Simulation summary

- tetragonal tin titanium oxide (Sn2TiO4) (space group P4_2/mbc, No. 135), Sc atom occupying a Sn lattice site, 1/8 substitution: DFT-LDA (remark: doubtful) net spin moment of the cell 0.190 μB, largest spin moment on one atom 0.070 μB
- Ti6FeGe2 (space group P-62m), neutral Ti vacancy (13-fold site), 27-atom cell: GGA-PBEsol mean outward shift of the defect site's first shell of neighbours -0.021 Å, largest shift of a host atom 0.128 Å